r²SCAN with spin–orbit coupling run on Na2P2S6 (P2_1/m, No. 11), p-type carriers finished: thermopower S with 1e+18 carriers/cm³ at 600 K = 774 μV K⁻¹, thermopower S with 1e+19 carriers/cm³ at 600 K = 575 μV K⁻¹, thermopower S with 1e+20 carriers/cm³ at 600 K = 377 μV K⁻¹, thermopower S with 1e+21 carriers/cm³ at 600 K = 181 μV K⁻¹
r²SCAN with spin–orbit coupling run on KLaS2 (R-3m), electrons finished: thermopower S with 1e+18 carriers/cm³ at 600 K = -648 μV K⁻¹, thermopower S with 1e+19 carriers/cm³ at 600 K = -451 μV K⁻¹, thermopower S with 1e+20 carriers/cm³ at 600 K = -257 μV K⁻¹, thermopower S with 1e+21 carriers/cm³ at 600 K = -95 μV K⁻¹
r²SCAN with spin–orbit coupling run on HoAgTe2 (P-42_1m, No. 113), p-type carriers (remark: The undoped crystal's own electrons and holes change the coefficient by 10 μV/K or more up to 10¹⁸ per cm³ at 900 K, and the second set's often at heavier doping and lower temperature too. Those values hang on the gap, and on giving electrons and holes the same relaxation time. r2SCAN usually makes a gap too narrow. In the DFT code and without spin-orbit coupling, HSE06 gives these bands a gap of 1.42 eV) finished: thermopower S with 1e+18 carriers/cm³ at 600 K = 538 μV K⁻¹, thermopower S with 1e+19 carriers/cm³ at 600 K = 345 μV K⁻¹, thermopower S with 1e+20 carriers/cm³ at 600 K = 177 μV K⁻¹, thermopower S with 1e+21 carriers/cm³ at 600 K = 74 μV K⁻¹
r²SCAN with spin–orbit coupling run on Rb3ZnH5 (I4/mcm, No. 140), p-type carriers finished: thermopower S with 1e+18 carriers/cm³ at 600 K = 607 μV K⁻¹, thermopower S with 1e+19 carriers/cm³ at 600 K = 410 μV K⁻¹, thermopower S with 1e+20 carriers/cm³ at 600 K = 220 μV K⁻¹, thermopower S with 1e+21 carriers/cm³ at 600 K = 74 μV K⁻¹
r²SCAN with spin–orbit coupling run on CaAgBiF6 (P4_2nm, No. 102), free carriers (electrons) (remark: The electrons are so heavy that they may hop rather than move in bands, which the calculation assumes) finished: thermopower S with 1e+18 carriers/cm³ at 600 K = -798 μV K⁻¹, thermopower S with 1e+19 carriers/cm³ at 600 K = -599 μV K⁻¹, thermopower S with 1e+20 carriers/cm³ at 600 K = -401 μV K⁻¹, thermopower S with 1e+21 carriers/cm³ at 600 K = -199 μV K⁻¹
HSE06 with spin–orbit coupling run on MgInAlS4 (I-4, No. 82), p-type carriers finished: thermopower S with 1e+18 carriers/cm³ at 600 K = 808 μV K⁻¹, thermopower S with 1e+19 carriers/cm³ at 600 K = 609 μV K⁻¹, thermopower S with 1e+20 carriers/cm³ at 600 K = 411 μV K⁻¹, thermopower S with 1e+21 carriers/cm³ at 600 K = 215 μV K⁻¹
r²SCAN with spin–orbit coupling run on YZrF7 (P2_1, No. 4), p-type carriers (remark: The holes are so heavy that they may hop rather than move in bands, which the calculation assumes) finished: thermopower S with 1e+18 carriers/cm³ at 600 K = 800 μV K⁻¹, thermopower S with 1e+19 carriers/cm³ at 600 K = 602 μV K⁻¹, thermopower S with 1e+20 carriers/cm³ at 600 K = 403 μV K⁻¹, thermopower S with 1e+21 carriers/cm³ at 600 K = 202 μV K⁻¹
r²SCAN with spin–orbit coupling run on CdSnAsP (R3m, No. 160), free carriers (electrons) (remark: The undoped crystal's own electrons and holes change the coefficient by 10 μV/K or more up to 10¹⁹ per cm³ at 300 K, up to 10²⁰ at 600 K and up to 10²⁰ at 900 K, and the second set's often at heavier doping and lower temperature too. Those values hang on the overlap, and on giving electrons and holes the same relaxation time. r2SCAN can close a real gap. HSE06 gives these bands a gap of 0.05 eV) finished: thermopower S with 1e+18 carriers/cm³ at 600 K = -37 μV K⁻¹, thermopower S with 1e+19 carriers/cm³ at 600 K = -47 μV K⁻¹, thermopower S with 1e+20 carriers/cm³ at 600 K = -102 μV K⁻¹, thermopower S with 1e+21 carriers/cm³ at 600 K = -52 μV K⁻¹
HSE06 with spin–orbit coupling run on AgMgGaTe3 (Cm, No. 8), p-type carriers finished: thermopower S with 1e+18 carriers/cm³ at 600 K = 584 μV K⁻¹, thermopower S with 1e+19 carriers/cm³ at 600 K = 387 μV K⁻¹, thermopower S with 1e+20 carriers/cm³ at 600 K = 199 μV K⁻¹, thermopower S with 1e+21 carriers/cm³ at 600 K = 49 μV K⁻¹
HSE06 with spin–orbit coupling run on AgZnAsS3 (Cc, No. 9), p-type carriers finished: thermopower S with 1e+18 carriers/cm³ at 600 K = 693 μV K⁻¹, thermopower S with 1e+19 carriers/cm³ at 600 K = 495 μV K⁻¹, thermopower S with 1e+20 carriers/cm³ at 600 K = 299 μV K⁻¹, thermopower S with 1e+21 carriers/cm³ at 600 K = 123 μV K⁻¹
r²SCAN with spin–orbit coupling run on YScN2 (P4/mmm), electrons (remark: The undoped crystal's own electrons and holes change the coefficient by 10 μV/K or more up to 10¹⁸ per cm³ at 600 K and up to 10¹⁹ at 900 K, and the second set's often at heavier doping and lower temperature too. Those values hang on the gap, and on giving electrons and holes the same relaxation time. r2SCAN usually makes a gap too narrow. HSE06 gives these bands a gap of 0.97 eV) finished: thermopower S with 1e+18 carriers/cm³ at 600 K = -319 μV K⁻¹, thermopower S with 1e+19 carriers/cm³ at 600 K = -336 μV K⁻¹, thermopower S with 1e+20 carriers/cm³ at 600 K = -160 μV K⁻¹, thermopower S with 1e+21 carriers/cm³ at 600 K = -48 μV K⁻¹
HSE06 with spin–orbit coupling run on naumannite (disilver selenide), free carriers (electrons) finished: thermopower S with 1e+18 carriers/cm³ at 600 K = -47 μV K⁻¹, thermopower S with 1e+19 carriers/cm³ at 600 K = -59 μV K⁻¹, thermopower S with 1e+20 carriers/cm³ at 600 K = -40 μV K⁻¹
r²SCAN with spin–orbit coupling run on CuTaF6 (R-3), holes (remark: The undoped crystal's own electrons and holes change the coefficient by 10 μV/K or more up to 10¹⁹ per cm³ at 900 K, and the second set's often at heavier doping and lower temperature too. Those values hang on the gap, and on giving electrons and holes the same relaxation time. r2SCAN usually makes a gap too narrow. HSE06 gives these bands a gap of 2.69 eV; The holes are so heavy that they may hop rather than move in bands, which the calculation assumes) finished: thermopower S with 1e+18 carriers/cm³ at 600 K = 890 μV K⁻¹, thermopower S with 1e+19 carriers/cm³ at 600 K = 694 μV K⁻¹, thermopower S with 1e+20 carriers/cm³ at 600 K = 496 μV K⁻¹, thermopower S with 1e+21 carriers/cm³ at 600 K = 296 μV K⁻¹
r²SCAN with spin–orbit coupling run on BiZrO4 (P-1, No. 2), p-type carriers (remark: The undoped crystal's own electrons and holes change the coefficient by 10 μV/K or more up to 10¹⁸ per cm³ at 900 K, and the second set's often at heavier doping and lower temperature too. Those values hang on the gap, and on giving electrons and holes the same relaxation time. r2SCAN usually makes a gap too narrow. HSE06 gives these bands a gap of 2.26 eV) finished: thermopower S with 1e+18 carriers/cm³ at 600 K = 768 μV K⁻¹, thermopower S with 1e+19 carriers/cm³ at 600 K = 570 μV K⁻¹, thermopower S with 1e+20 carriers/cm³ at 600 K = 371 μV K⁻¹, thermopower S with 1e+21 carriers/cm³ at 600 K = 172 μV K⁻¹
HSE06 with spin–orbit coupling run on Ca2N2F (C2/c, No. 15), free carriers (electrons) finished: thermopower S with 1e+18 carriers/cm³ at 600 K = 1 μV K⁻¹, thermopower S with 1e+19 carriers/cm³ at 600 K = 1 μV K⁻¹, thermopower S with 1e+20 carriers/cm³ at 600 K = 1 μV K⁻¹, thermopower S with 1e+21 carriers/cm³ at 600 K = 2 μV K⁻¹
r²SCAN with spin–orbit coupling run on NaBa4B3N6 (Im-3m, No. 229), p-type carriers finished: thermopower S with 1e+18 carriers/cm³ at 600 K = 725 μV K⁻¹, thermopower S with 1e+19 carriers/cm³ at 600 K = 528 μV K⁻¹, thermopower S with 1e+20 carriers/cm³ at 600 K = 336 μV K⁻¹, thermopower S with 1e+21 carriers/cm³ at 600 K = 178 μV K⁻¹
r²SCAN+U with spin–orbit coupling run on BaNiO2 (Cmcm, No. 63), free carriers (electrons) finished: thermopower S with 1e+18 carriers/cm³ at 600 K = -778 μV K⁻¹, thermopower S with 1e+19 carriers/cm³ at 600 K = -580 μV K⁻¹, thermopower S with 1e+20 carriers/cm³ at 600 K = -385 μV K⁻¹, thermopower S with 1e+21 carriers/cm³ at 600 K = -204 μV K⁻¹
r²SCAN with spin–orbit coupling run on C4H5AgN4S2 (P-1), holes (remark: The holes are so heavy that they may hop rather than move in bands, which the calculation assumes) finished: thermopower S with 1e+18 carriers/cm³ at 600 K = 719 μV K⁻¹, thermopower S with 1e+19 carriers/cm³ at 600 K = 520 μV K⁻¹, thermopower S with 1e+20 carriers/cm³ at 600 K = 321 μV K⁻¹, thermopower S with 1e+21 carriers/cm³ at 600 K = 113 μV K⁻¹
r²SCAN with spin–orbit coupling run on Ca2Hf3O8 (C2/m, No. 12), free carriers (electrons) finished: thermopower S with 1e+18 carriers/cm³ at 600 K = -612 μV K⁻¹, thermopower S with 1e+19 carriers/cm³ at 600 K = -414 μV K⁻¹, thermopower S with 1e+20 carriers/cm³ at 600 K = -226 μV K⁻¹, thermopower S with 1e+21 carriers/cm³ at 600 K = -99 μV K⁻¹
HSE06 with spin–orbit coupling run on LaMoN3 (C2/c, No. 15), free carriers (electrons) finished: thermopower S with 1e+18 carriers/cm³ at 600 K = -734 μV K⁻¹, thermopower S with 1e+19 carriers/cm³ at 600 K = -536 μV K⁻¹, thermopower S with 1e+20 carriers/cm³ at 600 K = -338 μV K⁻¹, thermopower S with 1e+21 carriers/cm³ at 600 K = -146 μV K⁻¹
HSE06 with spin–orbit coupling run on Sr2MgH6 (P-3m1), holes finished: thermopower S with 1e+18 carriers/cm³ at 600 K = 687 μV K⁻¹, thermopower S with 1e+19 carriers/cm³ at 600 K = 488 μV K⁻¹, thermopower S with 1e+20 carriers/cm³ at 600 K = 291 μV K⁻¹, thermopower S with 1e+21 carriers/cm³ at 600 K = 101 μV K⁻¹
r²SCAN with spin–orbit coupling run on Zn3InAlSe6 (R3, No. 146), p-type carriers finished: thermopower S with 1e+18 carriers/cm³ at 600 K = 603 μV K⁻¹, thermopower S with 1e+19 carriers/cm³ at 600 K = 406 μV K⁻¹, thermopower S with 1e+20 carriers/cm³ at 600 K = 221 μV K⁻¹, thermopower S with 1e+21 carriers/cm³ at 600 K = 90 μV K⁻¹
HSE06 with spin–orbit coupling run on yttrium monoaluminate (YAlO3) (R-3c, No. 167), p-type carriers finished: thermopower S with 1e+18 carriers/cm³ at 600 K = 719 μV K⁻¹, thermopower S with 1e+19 carriers/cm³ at 600 K = 522 μV K⁻¹, thermopower S with 1e+20 carriers/cm³ at 600 K = 332 μV K⁻¹, thermopower S with 1e+21 carriers/cm³ at 600 K = 181 μV K⁻¹
r²SCAN with spin–orbit coupling run on AgF (P63/mmc), electrons (remark: The undoped crystal's own electrons and holes change the coefficient by 10 μV/K or more up to 10¹⁹ per cm³ at 300 K, up to 10¹⁹ at 600 K and up to 10²⁰ at 900 K, and the second set's often at heavier doping and lower temperature too. Those values hang on the gap, and on giving electrons and holes the same relaxation time. r2SCAN usually makes a gap too narrow. HSE06 gives these bands a gap of 1.43 eV) finished: thermopower S with 1e+18 carriers/cm³ at 600 K = -102 μV K⁻¹, thermopower S with 1e+19 carriers/cm³ at 600 K = -112 μV K⁻¹, thermopower S with 1e+20 carriers/cm³ at 600 K = -103 μV K⁻¹